formula; system; method; remark; quadrupole coupling C_Q of ¹⁷O [MHz]; field-gradient asymmetry η
amorphous InGaZnO4; "O atom (bonded to 1 In, 1 Ga and 2 Zn; 3.73 Å from the defect) at interstitial H (charge -1; as a hydroxyl; nearest metals Zn at 2.2 Å, Zn at 2.3 Å, Ga at 2.4 Å, In at 2.7 Å and In at 3.0 Å)"; r²SCAN; "such values missed their lab check; a learned potential made the glass; it may ionize in a larger cell; metals trap two of the electrons, and in HSE06 such forms are almost never as stable as charge +1; includes a lasting rearrangement of the glass"; 2.73; 0.37